Simulation summary

Q: What does binary-encounter-Bethe (BEB) theory on Hartree-Fock orbitals with an ωB97M-V threshold give for gaseous SiH2(OtBu) (name: (tert-butoxo)dihydridosilicon) (remark: not checked against measurements)?
A: The maximum total ionisation cross section by electron impact is 15.5 Å² and the electron energy at which the ionization cross section peaks is 75 eV.

Q: What does r2SCAN ΔSCF on r2SCAN+rVV10 geometries give for a Si atom (bonded to H and 3 N) of intact adsorbed SiH(NMe2)3 on NiAl(110) (clean surface) (adsorbed at an areal density of 1.08/nm²) (remark: not checked against measurements; at best metastable, as a reacted form is lower; the hole is probably overscreened in this small cell)?
A: The core-level Si 2p3/2 binding-energy shift (relative to Si bonded to H and 3 N in gaseous SiH(NMe2)3, after adding the adsorbate-free surface's work function) is 0.89 eV and the final-state (screening) part of the Si 2p3/2 shift (relative to Si bonded to H and 3 N in gaseous SiH(NMe2)3, after adding the adsorbate-free surface's work function) is -1.87 eV.

Q: What does PBE0-D3(BJ)//ωB97X-D3(BJ) give for the reaction SbCl$_2$I(g) + e⁻ → SbCl$_2$⁺(g) + I⁻(g) + e⁻ (remark: not checked against measurements)?
A: The 0 K thermochemical threshold energy is 7.56 eV.

Task: estimate the r2SCAN+rVV10 result for the reaction Ru(EtCp)2 → C14H17Ru* + H* (by C-H scission; Ru(EtCp)2 = bis(ethylcyclopentadienyl)ruthenium) at a full inhibitor layer of (dimethylamino)trimethylsilane (bound by SiMe3(NMe2) → SiC5H14N* + ½ H2; 2.0 per nm²) on bare Mo(110) (1.54 nm² cell) (remark: not checked against measurements; the inhibitors move aside, over an unknown barrier).
Answer: E$_{TS}$ relative to the separated reactants 0.58 eV, ΔE‡ (from the adsorbed state) 1.35 eV, ΔE$_{TS}$, inhibited minus uninhibited surface, each at its best site 3.67 eV and reaction energy from the separated reactants to the adsorbed products -0.50 eV